## the gas-phase dissociation AlH2(vinyl) → AlH(vinyl) + H
B2GP-PLYP-D3(BJ)//ωB97X-D3(BJ) results
remark: not checked against measurements
ΔE_diss(0 K): 3.55 eV

## bare RuAl(110) surface, surface Al atom (bonded to 6 Ru and 3 Al, and to 2 C and Co of the adsorbate; 0.2 Å below the adsorbate-free surface's top heavy atom) beside intact adsorbed CoCp(CO)2, at a coverage of 1.00/nm²
RPBE ΔSCF on r2SCAN+rVV10 geometries results
remark: its lab check passed, but had no case like this
ΔBE(Al 2p3/2) vs. the substrate peak: 0.65 eV